DFT results

Calculations on an O atom (neighbours Ga at 1.86 Å (which has 3 O), In at 2.18 Å (5 O), In at 2.19 Å (5 O); 3.08 Å from the defect) at an O vacancy (charge +1; the missing O was bonded to 1 In, 1 Ga and 1 Zn; nearest metals Ga at 1.7 Å, Zn at 2.1 Å, In at 2.4 Å, Zn at 3.0 Å and Ga at 3.5 Å) in amorphous InGaZnO4 with r²SCAN (remark: a learned potential made the glass; this form is never the stable one in HSE06) yield a s-like net spin within the atom's PAW radius of 0.006 electrons and a p-orbital spin population in the atom's PAW sphere of 0.054 electrons.